Relaxed structures from a DFT study of randomly placed F atoms on Co sites in CoSi2 (Fm-3m); 2.9 per 100 lattice sites, or 9% of the Co sites

They can include metastable forms, forms that only their symmetry keeps from distorting, and reference structures, such as a clean host or a free molecule. Many lattices were held, and may come from another functional. Learned potentials proposed many of the starting structures, and made any amorphous part.

A periodic cell (63 Co, 6 F and 138 Si atoms), relaxed in PBEsol with the lattice free:
207
Lattice="5.3469 -8.0321 8.012 -10.6509 -8.0158 -2.6831 7.9814 -8.0321 -10.6563" pbc="T T T"
Si -1.336 -14.597 -12.081
Co 2.756 -13.386 -10.756
Co -2.629 -13.39 -10.678
Co 5.351 -10.698 -10.645
F -0.77 -16.073 -9.914
Si 1.404 -14.581 -9.365
Si -1.295 -11.976 -9.371
Si 1.359 -11.989 -9.368
Si 1.388 -17.455 -9.332
Si -4.018 -14.727 -9.336
Si 4.002 -14.598 -9.272
Si 4.018 -12.01 -9.289
Si 6.64 -12.046 -9.294
Si 3.982 -9.346 -9.331
Si 6.661 -9.349 -9.328
Si -1.506 -14.542 -9.165
Si -1.534 -17.565 -9.141
Co 2.622 -16.026 -8.129
Co 0.024 -13.38 -8.068
Co 0.014 -18.736 -8.035
Co -5.315 -13.387 -8.01
Co -2.625 -10.698 -8.02
Co 2.668 -10.698 -7.998
Co 8.007 -10.678 -7.999
Co 5.331 -8.026 -8.018
Co -2.735 -16.05 -7.919
Co 5.334 -13.409 -7.924
Si 1.323 -17.337 -6.682
Si -1.305 -14.723 -6.656
Si 1.319 -14.686 -6.67
Si 3.901 -14.722 -6.726
Si 6.764 -14.64 -6.738
Si -6.621 -12.075 -6.666
Si -3.921 -12.079 -6.705
Si 1.35 -12.051 -6.664
Si 9.263 -12.108 -6.67
Si -1.296 -12.045 -6.685
Si 6.66 -12.009 -6.656
Si -3.926 -9.375 -6.691
Si -1.293 -9.376 -6.678
Si 1.351 -9.358 -6.668
Si 3.991 -9.358 -6.661
Si 6.607 -9.343 -6.65
Si 3.996 -6.694 -6.659
Si 1.295 -19.923 -6.563
Si -1.328 -17.371 -6.626
Si 4.048 -17.233 -6.577
Si -4.018 -14.685 -6.627
Si 3.991 -12.004 -6.643
Co 2.688 -18.657 -5.358
Co 0.021 -16.037 -5.337
Co -2.606 -13.396 -5.338
Co 2.709 -13.412 -5.324
Co 7.971 -13.396 -5.297
Co -5.222 -10.776 -5.345
Co 0.034 -10.713 -5.343
Co 5.329 -10.704 -5.323
Co -2.645 -8.014 -5.315
Co 2.669 -8.026 -5.321
F 5.348 -15.295 -4.559
Si -4.163 -6.874 -4.203
Si -3.903 -9.432 -4.059
Si -1.174 -6.802 -4.123
Si 6.678 -20.078 -4.038
Si 1.373 -20.04 -3.973
Si 3.994 -20.039 -4.014
Si 6.798 -17.477 -3.974
Si -1.304 -17.389 -3.985
Si 1.32 -17.369 -3.982
Si 9.379 -17.355 -3.97
Si -3.958 -14.738 -4.004
Si -1.308 -14.711 -3.984
Si 1.31 -14.716 -3.991
Si 9.371 -14.7 -3.981
Si -6.615 -12.093 -4.037
Si -3.924 -12.099 -4
Si -1.284 -12.057 -4.002
Si 1.359 -12.044 -4.006
Si 4.015 -12.001 -3.969
Si 6.651 -11.988 -3.966
Si 9.311 -12.036 -3.974
Si -1.295 -9.415 -4.043
Si 1.341 -9.357 -3.987
Si 4 -9.351 -3.996
Si 1.378 -6.7 -3.992
Si 4.015 -6.71 -3.986
Si 1.381 -4.032 -4.002
Si 3.925 -17.476 -3.933
Si 12.002 -14.802 -3.857
Si 6.637 -9.394 -3.938
Si 3.862 -14.515 -3.796
Si 6.829 -14.521 -3.779
Si -6.406 -9.56 -3.833
F -3.331 -5.447 -3.398
Co 0.033 -18.732 -2.66
Co 5.373 -18.695 -2.725
Co 2.721 -16.05 -2.678
Co 7.992 -16.043 -2.676
Co -5.297 -13.406 -2.691
Co 10.727 -13.365 -2.686
Co -7.955 -10.692 -2.72
Co 2.67 -10.679 -2.665
Co -10.528 -7.997 -2.662
Co 2.672 -5.356 -2.653
Co -2.629 -16.045 -2.648
Co 0.025 -13.375 -2.644
Co 5.349 -13.282 -2.556
Co -2.628 -10.699 -2.646
Co 8.017 -10.701 -2.63
Co -5.314 -7.979 -2.597
Co -0.046 -7.989 -2.637
Co 5.327 -8.04 -2.64
Si -4.164 -9.581 -1.509
Si -1.165 -9.49 -1.458
Si -1.294 -17.389 -1.368
Si -6.666 -12.097 -1.414
Si -3.986 -12.097 -1.366
Si -9.335 -9.464 -1.417
Si -1.458 -6.676 -1.374
Si -1.358 -4.004 -1.417
Si 1.364 -20.068 -1.328
Si 1.378 -17.393 -1.331
Si 4.041 -17.379 -1.31
Si 6.689 -17.387 -1.307
Si -3.979 -14.717 -1.344
Si -1.303 -14.71 -1.344
Si 1.365 -14.722 -1.341
Si 4.042 -14.708 -1.284
Si 6.68 -14.689 -1.271
Si 9.351 -14.704 -1.324
Si 11.999 -14.721 -1.295
Si -1.318 -12.083 -1.314
Si 1.361 -12.032 -1.331
Si 3.986 -11.974 -1.286
Si 6.714 -11.998 -1.257
Si 9.36 -12.048 -1.319
Si 1.377 -9.351 -1.342
Si 4.023 -9.376 -1.306
Si 6.678 -9.356 -1.305
Si -6.761 -6.688 -1.272
Si 1.355 -6.703 -1.328
Si 3.997 -6.713 -1.333
Si -3.9 -6.648 -1.326
Si 1.323 -4.056 -1.332
Si -3.998 -3.87 -1.264
Si 1.26 -1.43 -1.263
Si -6.742 -9.325 -1.238
F -3.297 -8.741 -0.105
Co -0.123 -5.394 -0.077
Co 0.034 -16.063 0.016
Co 5.368 -16.05 0.012
Co 2.688 -13.37 0.01
Co 8.037 -13.37 0.033
Co -5.348 -10.796 -0.002
Co 0.005 -10.671 0.01
Co 5.355 -10.684 0.047
Co 2.675 -8.036 0.018
Co -2.724 -13.363 0.058
Si -6.878 -11.937 1.124
Si -1.109 -17.554 1.204
Si -1.267 -14.662 1.192
Si 1.389 -14.711 1.294
Si 4.029 -14.71 1.32
Si -1.317 -11.999 1.326
Si 1.355 -12.048 1.301
Si 4.038 -12.046 1.33
Si -3.865 -11.918 1.313
Si -1.378 -6.732 1.296
Si 1.272 -6.702 1.266
Si 4.013 -6.696 1.305
Si 1.264 -4.055 1.254
Si -3.752 -14.933 1.432
Si 6.699 -14.713 1.362
Si 6.703 -12.033 1.369
Si 9.364 -12.044 1.37
Si -4.112 -9.465 1.445
Si -1.17 -9.396 1.431
Si 1.403 -9.377 1.367
Si 4.027 -9.352 1.36
Si 6.695 -9.375 1.351
F -6.027 -13.375 1.895
Co -0.06 -13.414 2.609
Co 2.566 -5.37 2.567
Co 5.347 -13.38 2.702
Co 2.706 -10.748 2.701
Co 8.047 -10.686 2.726
Co -2.635 -10.556 2.69
Co 0.012 -8.011 2.692
Co 5.365 -7.988 2.714
F -1.805 -16.646 2.861
Si -4.059 -14.614 3.83
Si 1.21 -11.912 3.824
Si 3.836 -6.825 3.807
Si -4.043 -11.997 3.927
Si 6.648 -9.407 3.934
Si -1.325 -11.957 3.971
Si 4.141 -11.958 3.985
Si 4.033 -9.387 4.002
Si 1.397 -9.317 4.008
Si 1.344 -6.672 4.019
Si -1.213 -14.53 4.139
Si -1.314 -9.293 4.118
Co -2.692 -13.342 5.226
Co 0.103 -10.72 5.314
Co 5.403 -10.664 5.345
Co 2.748 -7.986 5.355
Si 4.032 -9.364 6.709

A periodic cell (63 Co, 6 F and 138 Si atoms), relaxed in PBEsol with the lattice free:
207
Lattice="10.6893 -2.6877 7.992 2.6599 13.3656 -0.0076 -5.353 2.6723 13.3262" pbc="T T T"
Co -0.003 0.016 0.019
Si 1.148 1.555 1.159
Si 3.913 11.944 1.21
Si 1.313 4.069 1.326
Si 1.347 6.718 1.323
Si 1.341 9.382 1.336
F 1.857 0.769 2.643
Co 2.662 5.338 2.647
Co 5.294 7.953 2.637
Co -0.097 2.78 2.655
Co 2.712 10.744 2.666
Si 6.488 12.26 3.839
Si -1.383 1.341 3.947
Si 3.982 9.33 3.949
Si 3.991 4.037 4.015
Si 1.325 4.067 3.976
Si 6.656 6.639 3.953
Si 1.338 6.708 3.989
Si 3.974 6.66 3.958
Si 6.544 9.192 4.044
Si 1.346 9.36 3.991
Si 1.302 12.051 3.976
Si 4.077 1.41 4.097
Si 1.131 1.538 4.149
Si 3.974 11.936 4.102
Co 5.348 -0.088 5.269
Co 2.636 2.652 5.33
Co 0 5.369 5.319
Co 8.041 8.121 5.267
Co -0.005 10.694 5.293
Co 5.467 10.663 5.293
Co 2.687 13.37 5.307
Co 5.342 5.376 5.358
Co 2.706 8.027 5.352
Si 6.866 -1.155 6.494
Si -1.387 1.236 6.533
Si -1.389 4.111 6.53
Si 3.84 6.521 6.527
Si 6.781 6.674 6.535
Si 3.985 9.449 6.533
Si 6.574 12.118 6.533
Si 6.676 1.364 6.639
Si 9.404 1.375 6.639
Si 6.679 4 6.648
Si 9.358 4.017 6.646
Si -1.359 6.712 6.646
Si 1.305 6.692 6.65
Si 9.447 9.24 6.562
Si 1.312 9.35 6.64
Si 1.338 11.988 6.637
Si 3.995 12.028 6.646
Si 4.03 1.34 6.655
Si 1.265 3.953 6.65
Si 3.994 3.983 6.659
Si 9.377 6.648 6.651
Si 1.308 1.358 6.767
Si 6.611 9.25 6.783
F 8.662 11.371 7.866
Co 2.738 -0.059 7.973
Co 8.063 0.056 7.967
Co 5.338 2.661 7.973
Co 10.71 2.72 7.975
Co 2.574 5.266 7.973
Co 7.978 5.389 7.966
Co 0.01 8.005 7.991
Co 10.656 8.039 7.983
Co 2.714 10.652 7.966
Co 0.045 13.392 7.981
F 4.641 7.323 8.094
F -0.732 2.707 8.696
Si 6.752 9.434 9.203
Si 9.338 -1.318 9.314
Si 1.457 1.245 9.337
Si 4.039 1.335 9.336
Si 6.692 1.371 9.311
Si 9.335 1.428 9.29
Si 4.028 3.971 9.313
Si 6.666 3.997 9.311
Si 9.346 4.036 9.303
Si -1.335 6.709 9.324
Si 1.294 6.698 9.332
Si 9.381 6.658 9.332
Si 1.315 9.344 9.326
Si 12.011 9.349 9.325
Si -1.274 12.022 9.312
Si 1.365 11.98 9.297
Si 3.997 12.031 9.329
Si 6.818 -1.179 9.444
Si 1.426 4.066 9.427
Si 6.797 6.564 9.429
Si -1.283 9.333 9.369
Si 9.394 9.258 9.4
Si 3.897 9.47 9.433
Si 6.593 12.07 9.409
Si -1.485 1.2 9.494
Si -1.522 4.161 9.504
Si 3.796 6.485 9.471
Co 5.349 -0.034 10.641
Co 2.654 2.654 10.646
Co 7.993 2.712 10.647
Co -0.001 5.298 10.647
Co 5.327 5.374 10.628
Co 2.693 8.018 10.645
Co 7.95 8.038 10.601
Co 5.36 10.638 10.624
Co 10.636 10.688 10.604
Co 2.683 13.402 10.615
Co -2.731 2.672 10.737
Co 10.7 5.354 10.654
Co -2.653 8.016 10.662
Co 0.042 10.711 10.683
Si -1.323 1.339 12.012
Si 1.342 1.337 12.007
Si 4.002 1.32 11.997
Si 6.681 1.333 11.982
Si 9.293 1.388 11.972
Si -4.024 4.043 11.974
Si -1.326 3.995 12.023
Si 1.34 3.994 12.037
Si 4.007 4.005 11.984
Si 6.652 4.015 11.981
Si 9.355 4.024 11.976
Si -1.329 6.673 11.989
Si 1.336 6.668 11.985
Si 4.011 6.676 12.045
Si 6.664 6.668 12.018
Si 9.323 6.691 11.966
Si 4.006 9.337 12.006
Si 6.663 9.339 11.965
Si 9.335 9.341 11.999
Si -1.33 9.371 11.988
Si 1.359 9.358 12.002
Si -1.309 12.049 11.994
Si 4.004 12.021 11.957
Si 6.665 12.028 11.993
Si 9.339 12.021 12.026
Si 1.371 12.061 11.968
Si -1.367 14.675 11.991
Co 5.337 2.658 13.304
Co -2.67 5.345 13.349
Co 2.67 5.339 13.335
Co 8.007 5.339 13.3
Co 0.012 8.009 13.302
Co -2.675 10.722 13.314
Co 7.996 10.676 13.335
Co 5.282 13.349 13.341
Co 8.035 -0.011 13.354
Co 0.002 2.622 13.375
Co 5.352 8.015 13.361
Co 2.713 10.736 13.365
Co 0.044 13.402 13.382
Si 6.889 9.142 14.489
Si 1.164 11.848 14.507
Si 4.017 1.346 14.642
Si 4.023 4 14.646
Si 6.688 3.981 14.641
Si -1.257 4.087 14.587
Si 9.395 6.627 14.602
Si -1.332 6.714 14.649
Si -1.374 9.319 14.611
Si 1.319 9.308 14.644
Si 3.915 9.261 14.557
Si 6.736 12.101 14.557
Si 6.646 1.323 14.651
Si 1.37 1.351 14.674
Si 1.358 4.024 14.668
Si 4.015 6.635 14.671
Si 6.699 6.622 14.68
Si 1.33 6.668 14.667
Si 9.405 9.335 14.665
Si 4.245 11.851 14.732
Si -1.374 12.011 14.654
Si 9.348 12.009 14.65
Si 1.169 14.932 14.735
F 1.998 12.684 15.902
Co 5.325 -0.047 15.99
Co 8.042 2.621 15.973
Co 2.686 2.676 15.981
Co -0.039 5.34 16.014
Co 5.359 5.313 15.992
Co 8.135 7.915 15.981
Co 2.7 8.033 15.994
F 6.14 9.88 15.985
Si 1.34 1.32 17.222
Si 4.238 11.861 17.167
Si 6.646 1.307 17.31
Si 4.012 1.35 17.324
Si 1.36 4.014 17.319
Si 4.01 4.005 17.323
Si 6.701 3.98 17.314
Si 4.021 6.639 17.314
Si 6.706 6.628 17.309
Si 1.324 6.679 17.322
Si 9.345 12.022 17.317
Si 3.913 9.288 17.419
Si 6.735 12.098 17.416
Si 6.895 9.136 17.484
Co 5.35 2.669 18.64
Co 2.666 5.348 18.648
Co 5.35 8.024 18.617
Co 8.008 10.67 18.632
Co 5.256 13.358 18.619
Si 4.032 1.338 19.972
Si 6.689 4.014 19.977
Si 6.695 6.683 19.962
Si 6.669 9.354 20.024
Si 6.69 12.033 19.991
